WP2 in Cmc21
functional: HSE06 + SOC
σ/τ (undoped, 300 K): 93 ×10¹⁸ per Ω m s
σ/τ (undoped, 600 K): 94 ×10¹⁸ per Ω m s
σ/τ (undoped, 900 K): 96 ×10¹⁸ per Ω m s

hexagonal SrAgAs in P63/mmc
functional: HSE06 + SOC
σaa/τ at zero doping and T = 300 K: 0.0014 ×10¹⁸ per Ω m s
σaa/τ at zero doping and T = 600 K: 0.094 ×10¹⁸ per Ω m s
σaa/τ at zero doping and T = 900 K: 0.48 ×10¹⁸ per Ω m s
ratio of c-axis electrical conductivity to relaxation time at 300 K without doping: 0.00023 ×10¹⁸ per Ω m s
ratio of c-axis electrical conductivity to relaxation time at 600 K without doping: 0.018 ×10¹⁸ per Ω m s
ratio of c-axis electrical conductivity to relaxation time at 900 K without doping: 0.095 ×10¹⁸ per Ω m s

tetragonal CaCu2O4 in I41/a
functional: r2SCAN + SOC
remark: The undoped crystal's own electrons and holes change the coefficient by 10 μV/K or more up to 10¹⁸ per cm³ at 600 K and up to 10¹⁹ at 900 K, and the second set's often at heavier doping and lower temperature too. Those values, of which some even have their sign reversed, hang on the gap, and on giving electrons and holes the same relaxation time. r2SCAN usually makes a gap too narrow; The holes are so heavy that they may hop rather than move in bands, which the calculation assumes
σaa/τ at zero doping and T = 600 K: 0.0016 ×10¹⁸ per Ω m s
σaa/τ at zero doping and T = 900 K: 0.050 ×10¹⁸ per Ω m s
ratio of c-axis electrical conductivity to relaxation time at 600 K without doping: 0.00084 ×10¹⁸ per Ω m s
ratio of c-axis electrical conductivity to relaxation time at 900 K without doping: 0.032 ×10¹⁸ per Ω m s

cubic Ga4AsP3 in P-43m
functional: HSE06 + SOC
σ/τ (undoped, 900 K): 4e-05 ×10¹⁸ per Ω m s

HgZn2Se3 in Cc
functional: HSE06 + SOC
σ/τ (undoped, 900 K): 0.0013 ×10¹⁸ per Ω m s

beta-KBiSe2
functional: r2SCAN + SOC
remark: The undoped crystal's own electrons and holes change the coefficient by 10 μV/K or more up to 10¹⁹ per cm³ at 900 K, and the second set's often at heavier doping and lower temperature too. Those values, of which some even have their sign reversed, hang on the gap, and on giving electrons and holes the same relaxation time. r2SCAN usually makes a gap too narrow. HSE06 gives these bands a gap of 1.17 eV
σaa/τ at zero doping and T = 600 K: 0.0026 ×10¹⁸ per Ω m s
σaa/τ at zero doping and T = 900 K: 0.090 ×10¹⁸ per Ω m s
ratio of c-axis electrical conductivity to relaxation time at 600 K without doping: 0.00022 ×10¹⁸ per Ω m s
ratio of c-axis electrical conductivity to relaxation time at 900 K without doping: 0.0061 ×10¹⁸ per Ω m s

NbSeCl3 in P2/c
functional: r2SCAN + SOC
remark: The undoped crystal's own electrons and holes change the coefficient by 10 μV/K or more up to 10¹⁹ per cm³ at 900 K, and the second set's often at heavier doping and lower temperature too. Those values hang on the gap, and on giving electrons and holes the same relaxation time. r2SCAN usually makes a gap too narrow. HSE06 gives these bands a gap of 1.81 eV
intrinsic σ/τ along the most conductive axis at 600 K: 0.00047 ×10¹⁸ per Ω m s
intrinsic σ/τ along the most conductive axis at 900 K: 0.020 ×10¹⁸ per Ω m s
second-largest eigenvalue of the σ/τ tensor at zero doping and 600 K: 0.00019 ×10¹⁸ per Ω m s
second-largest eigenvalue of the σ/τ tensor at zero doping and 900 K: 0.0077 ×10¹⁸ per Ω m s
σ3/τ (undoped, 600 K): 0.00012 ×10¹⁸ per Ω m s
σ3/τ (undoped, 900 K): 0.0047 ×10¹⁸ per Ω m s

monoclinic ZrSe3 in P21/m
functional: HSE06 + SOC
intrinsic σ/τ along the most conductive axis at 600 K: 0.0025 ×10¹⁸ per Ω m s
intrinsic σ/τ along the most conductive axis at 900 K: 0.10 ×10¹⁸ per Ω m s
second-largest eigenvalue of the σ/τ tensor at zero doping and 600 K: 0.0012 ×10¹⁸ per Ω m s
second-largest eigenvalue of the σ/τ tensor at zero doping and 900 K: 0.042 ×10¹⁸ per Ω m s
σ3/τ (undoped, 600 K): 0.00015 ×10¹⁸ per Ω m s
σ3/τ (undoped, 900 K): 0.0045 ×10¹⁸ per Ω m s